DFT results

BaAuZnIn (space group #160) by GGA-PBEsol => volume 26.9 Å³ per atom
NbRu₃Al₂ (space group #65) by r²SCAN => volume 14.1 Å³ per atom
Ti2RuCu (space group P4/mmm) by HSE => volume 14.3 Å³ per atom
PbBiO₂F (space group #11) by SevenNet-l3i5 (machine-learned potential) => volume 19.0 Å³ per atom